{"compound": "a-InGaZnO4 obtained at a quenching rate of 3 K ps⁻¹", "system": "Ga atom (bonded to 4 O at 1.83 to 1.86 Å), defect-free, quenched sample 5", "method": "HSE06 on r2SCAN geometries", "remark": "such values missed their lab check; a learned potential made the glass; the sign means little, as η is near 1", "NQCC C_Q for Ga-71 [MHz]": -10.8}
{"compound": "gas-phase bond fission of WBr3 yielding WBr2 + Br", "method": "B2GP-PLYP-D3(BJ)//ωB97X-D3(BJ)", "remark": "not checked against measurements", "ΔE_diss(0 K) [eV]": 3.93}
{"compound": "amorphous Si3N4 with 4.3 NH2 and 4.3 NH per 100 Å² of surface", "system": "reaction [C4H7O2]* + Ru(tmm)(CO)3 → [C4H7O2]Ru(tmm)(CO)2* + CO (Ru(tmm)(CO)3 = tricarbonyl(trimethylenemethane)ruthenium) at a full inhibitor layer of butanoic acid (bound by nPrCOOH + NH2* → C4H7O2* + NH3; 4.3 per nm²), 1.16 nm² cell", "method": "HSE06-D3(BJ)//r2SCAN+rVV10", "remark": "not checked against measurements; its edge-sharing tetrahedra may be unusually reactive; one patch of a glass that a learned potential made; the slab has a lower form", "energy of the transition state with respect to the separated reactants [eV]": 1.82, "activation energy Ea referenced to the adsorbed state [eV]": 2.45, "ΔEr for forming the adsorbed products from the non-interacting reactants [eV]": 1.74, "ΔE_rxn (separated reactants → separated products) [eV]": 1.53}
{"compound": "a-InGaZnO (In:Ga:Zn = 2:1:3)", "system": "Zn atom (bonded to 4 O; 3.29 Å from the defect) at interstitial H (charge -1; as H on metal; nearest metals In at 1.8 Å, In at 2.5 Å, In at 2.9 Å, In at 3.2 Å and Zn at 3.3 Å)", "method": "r2SCAN", "remark": "such values missed their lab check; a learned potential made the glass; usually not the lowest form at this charge", "⁶⁷Zn C_Q [MHz]": -8.9, "asymmetry parameter η of the electric field gradient tensor": 0.56}